Within r2SCAN, Zn9Pt2Y3 [Immm, No. 71] is found to have an E_form of -0.58 eV/atom.
Within r2SCAN+rVV10, AgLaSb [P63/mmc, No. 194] is found to have an E_form of -0.92 eV/atom.
Rb2Fr2OAt2 [I4/mmm, No. 139] was studied in r2SCAN+rVV10, where its E_form equals -1.40 eV/atom.
IrV [Cmcm, No. 63] was studied in r2SCAN, where its E_form equals -0.59 eV/atom.
Within r2SCAN, Mn5Pd6In [P2/m] is found to have an E_form of -0.52 eV/atom.
Within r2SCAN, InCa2S4 [P-1, No. 2] is found to have an E_form of -1.61 eV/atom.
Tl2Te2Se3 [C2/m, No. 12] was studied in r2SCAN+rVV10, where its E_form equals -0.16 eV/atom.
beta-caesium chloride was studied in r2SCAN+rVV10, where its E_form equals -2.30 eV/atom. Experiment gives CsCl (Pm-3m) a formation enthalpy of -442.8 kJ/mol (298 K).
Within r2SCAN, Pd15Cu4In [P4/mmm] is found to have an E_form of -0.14 eV/atom.
Within r2SCAN+U, HfMnSr2O6 [P4/mmm, No. 123] is found to have an E_form of -3.08 eV/atom.
Within r2SCAN, Rh3MgB2 [P6/mmm, No. 191] is found to have an E_form of -0.51 eV/atom.
Ca2CoC2N2 [Ibam, No. 72] was studied in r2SCAN, where its E_form equals -0.68 eV/atom.
Within r2SCAN, BeLiKO2 [C2/c, No. 15] is found to have an E_form of -2.19 eV/atom.
YTaP2O12S [Cc, No. 9] was studied in r2SCAN, where its E_form equals -2.59 eV/atom.
Ca2Ni2Ge2N [C2/m] was studied in r2SCAN, where its E_form equals -0.61 eV/atom.
Within r2SCAN, In3Pt2NiMg3 [P-62m, No. 189] is found to have an E_form of -0.52 eV/atom.